First-principles data

| Formula | Space group | Case | Theory | Remark | Result |
|---|---|---|---|---|---|
| amorphous In-Zn oxide (In:Zn = 2:1) | - | Zn atom (bonded to 4 O at 1.89 to 2.06 Å), defect-free, quenched sample 4 | r²SCAN | such values missed their lab check; a learned potential made the glass | quadrupole coupling C_Q of ⁶⁷Zn 24.5 MHz; field-gradient asymmetry η 0.41 |
| pristine MgO(100) | - | etch step COF2(g) → COF (on 1 Mg and 1 O) + F (on 2 Mg), with the surface's Mg-O parted (COF2 breaking its C-F bond), lateral cell size: 1.41 nm² | HSE06-D3(BJ)//r2SCAN+rVV10 | - | calculated gap of the thin slab with its surface states (before the step) 4.86 eV; highest occupied level of the slab (before the step, relative to vacuum) -6.12 eV; lowest unoccupied level of the slab (before the step, relative to vacuum) -1.26 eV |
| amorphous In-Ga-Zn oxide (In:Ga:Zn = 1:3:6) | - | O atom (bonded to 2 Ga and 2 Zn; 3.73 Å from the defect) at an O vacancy (charge 0; the missing O was bonded to 1 In, 1 Ga and 2 Zn; nearest metals Zn at 1.6 Å, Zn at 1.7 Å, In at 2.2 Å, Ga at 2.4 Å and Zn at 2.8 Å) | HSE06 on r2SCAN geometries | such values missed their lab check; a learned potential made the glass | quadrupole coupling C_Q of ¹⁷O 4.51 MHz |
| Pt(111)/w-AlN(0001)/Pt(111) capacitor in short circuit | - | 8 cation planes thick, fcc Pt strained to fit the film, single domain, with 1/3 O added for each outermost cation at its top interface | LDA on r2SCAN+rVV10 geometries | not checked against measurements; an electrode reconstructed; an interface reacted; such voltages were far off in lab checks, mostly with the wrong sign | built-in voltage (top electron barrier minus bottom, at zero displacement field) -0.69 V |
| GaAs | No. 216 | Ga-site Ni at a perfect (undissociated) screw dislocation, Burgers vector 1/2⟨110⟩, line along ⟨110⟩, core structure: glide set, reconstructed with a double period, one defect per 16.0 Å of line | HSE06 on r2SCAN geometries | the same calculation in r2SCAN missed its lab check in Si | binding energy to the dislocation (positive if they attract, charge -1) 0.51 eV; binding energy to the dislocation (positive if they attract, charge 0) 0.60 eV |
| reaction Hf(Cp)* → Hf(cyclo[CCHCHCHCH])* + H* on Hf/N-terminated HfN(100) | - | - | r2SCAN+rVV10//rev-vdW-DF2 | this method puts whole depositions too far uphill | reaction energy (each species adsorbed separately) -0.31 eV |
| shorted MIM structure with TiC(001) plates and a (001)-oriented P4mm PbZr0.5Ti0.5O3 insulator | - | 16 cation planes thick, ending in (Zr,Ti)O2 below and PbO above, ordered alloy, rock-salt TiC strained to fit the film, abrupt single-domain model, polarized away from the top interface | RPBE on r2SCAN+rVV10 geometries | the same calculation in HSE06 missed its lab check; the electrode is strained by up to 7.7%; carriers spilled into the film in r2SCAN+rVV10, so barriers and fields reflect a pinned band edge, not the interface | electron barrier (interface that the polarization points away from) 1.37 eV; electron barrier (interface that the polarization points toward) -0.11 eV; hole barrier (interface that the polarization points away from) 1.15 eV; hole barrier (interface that the polarization points toward) 2.62 eV |
| lone H ad-atom on W(100) | - | - | r2SCAN+rVV10 | this method missed its lab check on barriers; the slab's magnetism may be an artefact | hopping diffusion barrier in the easiest direction 0.425 eV |
| amorphous mixed oxide of indium, gallium and zinc in the atomic proportions 3:1:1 | - | In atom (bonded to 6 O and 1 H; to 6 O without the defect; 2.11 Å from the defect) at an O vacancy with one H 2.8 Å away (charge -1; as H on metal; the missing O was bonded to 3 In; the metals nearest to the vacant site are In at 1.6 Å, In at 1.8 Å, In at 2.3 Å, In at 3.2 Å and Ga at 3.6 Å) | r²SCAN | such values missed their lab check, which had only other elements; a learned potential made the glass; it may ionize in a larger cell; metals trap two of the electrons, and in HSE06 such forms are almost never as stable as charge +1 | quadrupole coupling C_Q of ¹¹⁵In 199 MHz; field-gradient asymmetry η 0.60 |
| bixbyite Y2O3 | - | Zr replacing Y, 6-fold O-coordinated Y site, mean distance 2.28 Å, total magnetic moment 0 μB for q = +1 and 1 μB for q = 0, metastable configuration for q = +1 | r²SCAN | such values missed their lab check | relaxation energy (charge +1, from the geometry of charge 0) 1.20 eV; Huang Rhys factor (charge +1, from the geometry of charge 0) 29; effective phonon energy (charge +1, along the +1/0 configuration coordinate) 36 meV; effective phonon energy (charge 0, along the +1/0 configuration coordinate) 34 meV |
| Al(C2H5)2(hfac) adsorbed on Al/Cu-terminated θ-CuAl2(101) | - | hfac: hexafluoroacetylacetonate | RPBE//rev-vdW-DF2 | the same calculation in rev-vdW-DF2 missed its lab check | adsorption energy (negative if bound) 0.33 eV; formation energy (against Al(s), CH4(g), H2O(g), HF(g) and H2(g)) 13.31 eV |
| interstitial H in amorphous In-W-O with an In/W atomic ratio of 14/1 | - | EF at CBM, ½H2 as reference state, 156-atom structure no. 6 | HSE06 (relaxed in HSE06) | a learned potential made the glass; not checked against measurements | formation energy at the most stable site (charge +1) -1.49 eV; formation energy at the most stable site (charge -1, counting only the hydride at -1) 0.89 eV; formation energy at the most stable site (charge -1, as a hydroxyl beside two trapped electrons) 0.37 eV |